DFT results

When C2/c Y2SiO5(20-1) on P-3m1 TiS2(0001) is calculated with r2SCAN+rVV10 with HSE06 band edges, the valence band offset (Y₂SiO₅ relative to TiS₂) is -2.45 eV and the conduction band offset (Y₂SiO₅ relative to TiS₂) is 3.49 eV. We ran r2SCAN+rVV10 on P63/mmc Re(0001) on I4/mmm SrO2(001) and found that its shortest nearest-neighbour distance across the interface is 2.01 Å and its interface dipole is -0.291 eV. We ran r2SCAN+rVV10 on a vertical HfSSe/MoₓW₁₋ₓSe₂ (x = 0.75) heterostructure of monolayers and found that its binding energy between the layers is 15.6 meV Å⁻², its interlayer distance is 3.52 Å and its interface dipole is 0.0530 eV. When C2/m SrBi2O4(100) on P63mc BeO(10-10), fit 2 is calculated with r2SCAN+rVV10 with HSE06 band edges, the valence band offset (SrBi₂O₄ relative to BeO) is 1.62 eV and the conduction band offset (SrBi₂O₄ relative to BeO) is -4.44 eV. When molybdenum disulfide monolayer contacted by aluminum(111) is calculated with r2SCAN+rVV10, the unrelaxed work of adhesion is 0.420 J/m^2, the interlayer distance is 3.14 Å, the contact work function is 4.13 eV and the vacuum level (VL) shift due to the added sheet is 0.465 eV. When gallium arsenide (001) covered by hafnium diboride is calculated with r2SCAN with HSE06 band edges (remark: this method failed a lab check: a barrier's change between two contacts on one III–V crystal; this method failed a lab check: a barrier's change between two nitrides or other such compounds on Si or Ge), the φBn is 0.322 eV and the φBp is 0.904 eV. When the orthorhombic cesium lead bromide (010)/cubic gallium arsenide (110) interface is calculated with r2SCAN+rVV10 with HSE06 band edges, the valence band offset (CsPbBr₃ relative to GaAs) is -0.749 eV and the conduction band offset (CsPbBr₃ relative to GaAs) is -0.388 eV. We ran r2SCAN+rVV10 on tetragonal Ta₄N₅(001) on top of rhombohedral boron(011̄2) and found that its shortest nearest-neighbour distance across the interface is 1.50 Å and its interface dipole is -1.71 eV. When a-Al₂O₃ with a Ti₃Mg overlayer is calculated with r2SCAN (remark: a learned potential made the glass), the metal work function after separation from the dielectric is 3.37 eV and the unrelaxed W_sep is 2.92 J/m^2. When orthorhombic antimony selenide (100) on top of cubic ruthenium disulfide (100) is calculated with r2SCAN+rVV10, the work of separation (WoS) is 0.816 J/m^2, the shortest nearest-neighbour distance across the interface is 2.54 Å and the interface dipole is 0.128 eV. When Pt3Sn(111) on PbF2(111) (fluorite structure) is calculated with r2SCAN+rVV10 with HSE06 band edges, the φBn is 2.77 eV. We ran r2SCAN+rVV10 on tetragonal AlGaAs₂(001) [zincblende (100)] on top of B2 thallium chloride (110), lattice match 3 and found that its work of separation (WoS) is 0.598 J/m^2, its shortest nearest-neighbour distance across the interface is 2.39 Å and its interface dipole is 0.815 eV. We ran HSE06+SOC on the junction between AlₓGa₁₋ₓAs (x = 0.6875) and gallium arsenide on In₀.₆₂₅Ga₀.₃₇₅P(001) and found that its conduction band offset (GaAs relative to Al₀.₆₈₇₅Ga₀.₃₁₂₅As) is -0.325 eV, its valence band offset (Al₀.₆₈₇₅Ga₀.₃₁₂₅As relative to GaAs) is -0.412 eV, its theoretical band gap of Al₀.₆₈₇₅Ga₀.₃₁₂₅As is 1.88 eV and its theoretical band gap of GaAs is 1.14 eV. When ZrNI on WSSe is calculated with r2SCAN+rVV10, the binding energy between the layers is 16.3 meV Å⁻², the interlayer distance is 3.69 Å and the interface dipole is -0.0532 eV. We ran r2SCAN+rVV10 on hexagonal tungsten mononitride (101̄0) on top of titanium dioxide (100) (P4₂/mnm) and found that its shortest nearest-neighbour distance across the interface is 2.06 Å and its interface dipole is -0.324 eV. We ran r2SCAN+rVV10 on cubic lanthanum tristannide (110) on top of cubic zinc selenide (110) and found that its shortest nearest-neighbour distance across the interface is 2.65 Å and its interface dipole is -1.20 eV. We ran r2SCAN+rVV10 on F-43m ThNiSn(110) on P-43m Cu3NbSe4(110) and found that its work of separation (WoS) is 1.51 J/m^2, its shortest nearest-neighbour distance across the interface is 2.47 Å and its interface dipole is -1.91 eV. When Pnma YScO3(001) on Fddd Ag2SO4(011) is calculated with r2SCAN+rVV10, the work of separation (WoS) is 1.43 J/m^2, the shortest nearest-neighbour distance across the interface is 2.21 Å and the interface dipole is 0.451 eV. We ran r2SCAN+rVV10 on P4/nmm LaSF(101) on Pm-3m SrZrO3(100), fit 3 and found that its work of separation (WoS) is 1.48 J/m^2, its shortest nearest-neighbour distance across the interface is 2.24 Å and its interface dipole is 1.63 eV. We ran r2SCAN+rVV10 with HSE06 band edges on cubic vanadium dihydride (111)/monoclinic Cu₂SiSe₃(010) (remark: this method failed a lab check: a barrier's change between two metals on one substrate) and found that its φBn is 0.557 eV and its φBp is 0.856 eV. When chalcopyrite As₂GeMg is calculated with HSE06, the theoretical Eg (direct) is 1.57 eV and the theoretical Eg (with SOC) is 1.51 eV. When hexagonal Mo₂GaC(0001) on top of anticotunnite cesium sulfide (100) is calculated with r2SCAN+rVV10 (remark: this method failed a lab check: work of separation), the work of separation (WoS) is 0.372 J/m^2. When the rhombohedral calcium carbonate (101̄1)/trigonal gallium phosphate (101̄0) interface, lattice match 3 is calculated with r2SCAN+rVV10 with HSE06 band edges, the valence band offset (CaCO₃ relative to GaPO₄) is 3.34 eV and the conduction band offset (CaCO₃ relative to GaPO₄) is 3.76 eV. When cubic cobalt aluminide (110) on top of orthorhombic chrome carbide (001) is calculated with r2SCAN+rVV10, the work of separation (WoS) is 4.27 J/m^2, the shortest nearest-neighbour distance across the interface is 2.04 Å and the work function of CoAl minus that of Cr₃C₂ is 0.232 eV.